r2SCAN run on PdScTeO6 [P4_2nm] finished: EFG V_zz (Sc) = 1.72 ×10²¹ V/m², Sc-site field-gradient asymmetry parameter = 0.50, Sc NQCC (absolute value) = 9.14 MHz, highest nuclear quadrupole resonance frequency of scandium = 1.91 MHz, EFG V_zz (Te) = -3.56 ×10²¹ V/m², Te-site field-gradient asymmetry parameter = 0.04
r2SCAN run on Ba2AgIn4Ga3 [P-4m2] finished: Ba 5p electron count per atom (filled states) = 5.9, band center ε_5p − E_F of occupied Ba states = -13.87 eV, Ag 4d electron count per atom (filled states) = 9.8, band center ε_4d − E_F of occupied Ag states = -4.93 eV, In 5s electron count per atom (filled states) = 1.2, band center ε_5s − E_F of occupied In states = -5.64 eV
r2SCAN run on SrMgAg [P-62m] finished: interband imaginary permittivity ε″ at 0.5 eV = 88, interband imaginary permittivity ε″ at 0.75 eV = 46, interband imaginary permittivity ε″ at 1 eV = 26, interband imaginary permittivity ε″ at 1.25 eV = 20, interband imaginary permittivity ε″ at 1.5 eV = 14, interband imaginary permittivity ε″ at 2 eV = 7.3
r²SCAN+rVV10 run on K3Cr2P3S12 [P2_1/c] finished: average K Bader charge = 0.85 e, average Cr Bader charge = 1.41 e, average P Bader charge = 1.65 e, average S Bader charge = -0.86 e